| formula | theory | remark | Br-Si distance in the transition state (breaking bond) [Å] | magnitude of the transition state's imaginary frequency (rigid slab) [cm-1] | net Bader charge on the adsorbate in the transition state [e] | zero-point correction to the forward barrier [eV] |
|---|---|---|---|---|---|---|
| dissociation of SiBrI2* into SiI2* and Br* on the Si-terminated HfSi(210) surface (lattice parameters b < c < a) | rev-vdW-DF2 | the saddle is mainly another motion than the bond's breaking; further bonds break past the saddle | 2.35 | 29 | -0.80 | -0.01 |